With r2SCAN+rVV10, we obtain for TiPoTe (space group P3m1) a rigidity modulus of 18 GPa and an E-modulus of 46 GPa.